Simulation summary

Task: estimate the PBEsol ΔSCF on r2SCAN+rVV10 geometries result for a Cl atom (bonded to Nb; Cl-Nb 2.26 Å) of intact adsorbed NbCl5 on Si(100)-(2×1), with one H on each dimer atom (coverage 0.85 per nm²) (remark: its lab check passed, but had no case like this; less sure, as electrons probably drifted into a level that the hole pulls down).
Answer: core-level Cl 2p3/2 binding energy (from the vacuum level of the adsorbate-free surface, calibrated to one measured line) 204.31 eV

Q: What does HSE06 ΔSCF on r2SCAN+rVV10 geometries give for a Cl atom (bonded to Ga of the surface) of reacted BCl3 (split into BCl2 (on O and Zn) and Cl (on Ga)) on clean surface of InGaZnO4 in the amorphous phase (surface coverage 0.86 nm⁻²) (remark: its lab check passed, but had no case like this; one small patch, and a learned potential made the glass; other products may be lower)?
A: The core-level Cl 2p3/2 binding energy (from the vacuum level of the adsorbate-free surface, calibrated to one measured line) is 204.79 eV.

Task: estimate the r2SCAN ΔSCF on r2SCAN+rVV10 geometries result for a Cl atom (bonded to Mo; one of 2 alike) of intact adsorbed MoO2Cl2 on Si0.5Ge0.5(100), with OH on each dimer's Si and H on its Ge, on alternate sides of the row (coverage 0.82 per nm²) (remark: its lab check passed, but had no case like this; one random arrangement of the alloy; at best metastable, as a reacted form is lower; less sure, as electrons probably drifted into a level that the hole pulls down).
Answer: core-level Cl 2p3/2 binding energy (from the vacuum level of the adsorbate-free surface, calibrated to one measured line) 203.96 eV

Q: What does r2SCAN ΔSCF on r2SCAN+rVV10 geometries give for a Cl atom (bonded to Ti of the surface) of adsorbed atomic Cl on bare TiN(100) (coverage 0.86 per nm²) (remark: its lab check passed, but had no case like this)?
A: The core-level Cl 2p3/2 binding energy (from the Fermi level, calibrated to one measured line) is 198.13 eV.

Task: estimate the RPBE ΔSCF on r2SCAN+rVV10 geometries result for a Cl atom (bonded to Ga, and to Ir of the surface; one of 2 alike) of intact adsorbed GaCl3 on bare Ir(111) (coverage 0.98 per nm²) (remark: its lab check passed, but had no case like this; at best metastable, as a reacted form is lower).
Answer: core-level Cl 2p3/2 binding energy (from the Fermi level, calibrated to one measured line) 198.12 eV

Q: What does PBEsol ΔSCF on r2SCAN+rVV10 geometries give for a Cl atom (bonded to Al of the surface) of reacted HCl (split into Cl (on Al) and H (on O)) on amorphous Al2O3 with 7.2 OH per nm² (coverage 0.90 per nm²) (remark: its lab check passed, but had no case like this; one small patch, and a learned potential made the glass; the surface is metastable, as it has a lower form; other products may be lower)?
A: The core-level Cl 2p3/2 binding energy (from the vacuum level of the adsorbate-free surface, calibrated to one measured line) is 204.07 eV.

Task: estimate the RPBE ΔSCF on r2SCAN+rVV10 geometries result for a Cl atom (bonded to 3 Ru of the surface) of reacted SiCl4 (split into Cl3Si (on Ru) and Cl (on Ru)) on bare Ru(0001) slab (surface coverage 0.99 nm⁻²) (remark: its lab check passed, but had no case like this; other products may be lower).
Answer: core-level Cl 2p3/2 binding energy (from the Fermi level, calibrated to one measured line) 198.87 eV

Q: What does PBEsol ΔSCF on r2SCAN+rVV10 geometries give for a Cl atom (bonded to B, and to Cu of the surface; one of 3 alike) of intact adsorbed BCl3 on bare Cu(111) slab (surface coverage 1.14 nm⁻²) (remark: its lab check passed, but had no case like this)?
A: The core-level Cl 2p3/2 binding energy (from the Fermi level, calibrated to one measured line) is 199.16 eV.

Task: estimate the PBEsol ΔSCF on r2SCAN+rVV10 geometries result for a Cl atom (in Cl3W; bonded to W; one of 2 alike) of reacted WCl5 (split into Cl3W (on Al and Ru) and 2 × Cl (on Al and Ru)) on clean (110) surface of RuAl (surface coverage 1.00 nm⁻²) (remark: its lab check passed, but had no case like this; other products may be lower).
Answer: core-level Cl 2p3/2 binding energy (from the Fermi level, calibrated to one measured line) 198.81 eV

Task: estimate the RPBE ΔSCF on r2SCAN+rVV10 geometries result for a Cl atom (bonded to Hf; one of 4 alike) of gaseous hafnium tetrachloride (HfCl4) (isolated molecular species) (remark: its lab check passed, but lacked some of these elements).
Answer: core-level Cl 2p3/2 binding energy (from the vacuum level, calibrated to one measured line) 206.03 eV and core-level Cl 2p3/2 binding-energy shift (relative to Cl bonded to H in gaseous HCl) -1.36 eV

Q: What does r2SCAN ΔSCF on r2SCAN+rVV10 geometries give for a Cl atom (bonded to Cl; accepting an H bond from N) of intact adsorbed Cl2 on a-Si3N4 with 4.3 NH2 sites and 4.3 NH sites per nm² of surface (surface coverage 0.86 nm⁻²) (remark: its lab check passed, but had no case like this; one small patch, and a learned potential made the glass; the surface is metastable, as it has a lower form; less sure, as electrons probably drifted into a level that the hole pulls down)?
A: The core-level Cl 2p3/2 binding energy (from the vacuum level of the adsorbate-free surface, calibrated to one measured line) is 202.07 eV.

Task: estimate the PBEsol ΔSCF on r2SCAN+rVV10 geometries result for a Cl atom (bonded to Al; accepting an H bond from O; one of 2 alike) of intact adsorbed AlCl3 on (101) surface of α-cristobalite SiO2 with a single-silanol density of 4.9 nm⁻² (surface coverage 0.61 nm⁻²) (remark: its lab check passed, but had no case like this).
Answer: core-level Cl 2p3/2 binding energy (from the vacuum level of the adsorbate-free surface, calibrated to one measured line) 205.02 eV

Q: What does RPBE ΔSCF on r2SCAN+rVV10 geometries give for a Cl atom (bonded to Hf, and to 2 Mo of the surface) of intact adsorbed HfCl4 on p(2×1)-O/Mo(110) (0.5 ML, threefold hollow) (surface coverage 0.89 nm⁻²) (remark: its lab check passed, but had no case like this; at best metastable, as a reacted form is lower)?
A: The core-level Cl 2p3/2 binding energy (from the Fermi level, calibrated to one measured line) is 198.94 eV.

Task: estimate the PBEsol ΔSCF on r2SCAN+rVV10 geometries result for a Cl atom (bonded to Ta) of intact adsorbed TaCl5 on non-crystalline HfO2 carrying 6.7 OH per nm² of surface (surface coverage 0.84 nm⁻²) (remark: its lab check passed, but had no case like this; one small patch, and a learned potential made the glass; a bond of the surface opens).
Answer: core-level Cl 2p3/2 binding energy (from the vacuum level of the adsorbate-free surface, calibrated to one measured line) 203.68 eV

Q: What does PBEsol ΔSCF on r2SCAN+rVV10 geometries give for a Cl atom (in Cl3MoO; bonded to Mo) of reacted MoOCl4 (split into Cl3MoO (on Ni and Si) and Cl (on Si)) on bare NiSi (010) substrate (Pnma axes, b < a, c) (surface coverage 0.89 nm⁻²) (remark: its lab check passed, but had no case like this; the thin slab distorts; the surface is metastable, as it has a lower form; other products may be lower)?
A: The core-level Cl 2p3/2 binding energy (from the Fermi level, calibrated to one measured line) is 198.09 eV.

Q: What does r2SCAN ΔSCF on r2SCAN+rVV10 geometries give for a Cl atom (in CH3AlCl; bonded to Al, and to Al of the surface) of reacted AlMe2Cl (split into CH3AlCl (on Al and N) and CH3 (on Al)) on clean (10-10) surface of AlN (surface coverage 1.08 nm⁻²) (remark: its lab check passed, but had no case like this; other products may be lower)?
A: The core-level Cl 2p3/2 binding energy (from the vacuum level of the adsorbate-free surface, calibrated to one measured line) is 204.74 eV.

Task: estimate the RPBE ΔSCF on r2SCAN+rVV10 geometries result for a Cl atom (bonded to Ti, and to Si of the surface; one of 2 alike) of intact adsorbed TiCl4 on adsorbate-free CoSi2(111) cut to expose an intact Si-Co-Si sandwich layer (surface coverage 0.91 nm⁻²) (remark: its lab check passed, but had no case like this; at best metastable, as a reacted form is lower).
Answer: core-level Cl 2p3/2 binding energy (from the Fermi level, calibrated to one measured line) 198.77 eV

Task: estimate the r2SCAN ΔSCF on r2SCAN+rVV10 geometries result for a Cl atom (bonded to Ga of the surface) of the adsorbed product of the step MoO2Cl2 → MoO2Cl* + Cl* on clean (110) surface of GaAs (surface coverage 0.74 nm⁻²) (remark: its lab check passed, but had no case like this; the product may have lower forms).
Answer: core-level Cl 2p3/2 binding energy (from the vacuum level of the adsorbate-free surface, calibrated to one measured line) 202.94 eV

Task: estimate the HSE06 ΔSCF on r2SCAN+rVV10 geometries result for a Cl atom (bonded to Zn of the surface; accepting an H bond from O) of reacted SiCl4 (split into Cl3Si (on O) and Cl (on Zn)) on hydroxylated wurtzite ZnO(0001), with 5.6 bridging OH per nm² (coverage 0.92 per nm²) (remark: its lab check passed, but had no case like this; the slab has an unscreened polarization field; the slab's own field lowers the top's lines by roughly 0.2 eV against the substrate's; other products may be lower).
Answer: core-level Cl 2p3/2 binding energy (from the vacuum level of the adsorbate-free surface, calibrated to one measured line) 201.21 eV

Task: estimate the HSE06 ΔSCF on r2SCAN+rVV10 geometries result for a Cl atom (in Cl3Hf; bonded to Hf, and to Zr of the surface; Cl-Hf 2.49 Å, Cl-surface Zr 2.81 Å) of the adsorbed product of the step HfCl4 → HfCl3* + Cl* on bare monoclinic ZrO2(-111) (coverage 0.75 per nm²) (remark: its lab check passed, but had no case like this; the product may have lower forms).
Answer: core-level Cl 2p3/2 binding energy (from the vacuum level of the adsorbate-free surface, calibrated to one measured line) 204.26 eV

Task: estimate the r2SCAN ΔSCF on HSE06 geometries result for an added Cl atom (bonded to 1 Si at 2.10 Å; 0.7 Å into the amorphous SiO2 from the interface) at a regular Si-Si bond with added H and Cl (charge 0; 1.0 Å into the Si from the interface) in a stack of SiO2/Si(001) (model 2) (remark: atoms' shifts narrowly missed their lab check; one small model of the interface).
Answer: core-level Cl 2p3/2 binding energy (from the valence band maximum of Si, calibrated to one measured line) 199.08 eV

Task: estimate the r2SCAN ΔSCF on r2SCAN+rVV10 geometries result for a Cl atom (bonded to Ni and 2 Al of the surface) of reacted PCl3 (split into P (on Al and Ni) and 3 × Cl (on Al and Ni)) on bare NiAl(110) (coverage 1.08 per nm²) (remark: its lab check passed, but had no case like this; other products may be lower).
Answer: core-level Cl 2p3/2 binding energy (from the Fermi level, calibrated to one measured line) 198.84 eV

Q: What does RPBE ΔSCF on r2SCAN+rVV10 geometries give for a Cl atom (bonded to In) of gaseous chlorodimethylindium (InMe2Cl) (isolated molecular species) (remark: its lab check passed, but lacked some of these elements)?
A: The core-level Cl 2p3/2 binding energy (from the vacuum level, calibrated to one measured line) is 204.20 eV and the core-level Cl 2p3/2 binding-energy shift (relative to Cl bonded to H in gaseous HCl) is -3.19 eV.

Task: estimate the r2SCAN ΔSCF on r2SCAN+rVV10 geometries result for a Cl atom (in Cl4Mo; bonded to Mo, and to 3 Co of the surface) of reacted MoCl5 (split into Cl4Mo (on Co) and Cl (on Co)) on bare Co(0001) slab (surface coverage 1.19 nm⁻²) (remark: its lab check passed, but had no case like this; other products may be lower).
Answer: core-level Cl 2p3/2 binding energy (from the Fermi level, calibrated to one measured line) 198.95 eV